First-principles data

With PBEsol+D3(BJ), we obtain for an ultrathin sheet of GaSe (bilayer, one layer rotated by 180°, Se directly above Se) a computed Eg (direct) of 1.561 eV.
Calculations on an ultrathin sheet of Te₂Se with r²SCAN+D3(BJ) yield a computed Eg (direct) of 1.226 eV.
With HSE12, we obtain for an ultrathin sheet of GaTeSiAs (parallel-stacked bilayer, Te on top of Te) a computed Eg (direct) of 1.710 eV.
With HISS, we obtain for an ultrathin sheet of Mg₂Ga₂S₅ (bilayer, parallel stacking, S above subsurface S) a computed Eg (direct) of 2.983 eV.
With HSE06+D3, we obtain for an ultrathin sheet of PbZnSeTe (double layer, interlayer rotation 180°, Se at the Zn top site) a computed Eg (direct) of 1.668 eV and an interlayer binding energy of the bilayer of 0.188 J m⁻².
Calculations on an ultrathin sheet of SiP (bilayer, one layer rotated by 180°, P at the hollow site) with r²SCAN+D3(BJ) yield a computed Eg (direct) of 2.150 eV.
With r²SCAN+D3(BJ), we obtain for a sheet of Po2Bi2S (two layers, parallel, Po over Bi) a computed Eg (direct) of 0.821 eV.
Calculations on an ultrathin sheet of BSe (bilayer, one layer rotated by 180°, Se directly above Se) with HSE06+D3 yield a computed Eg (direct) of 4.060 eV and an interlayer binding energy of the bilayer of 0.171 J m⁻².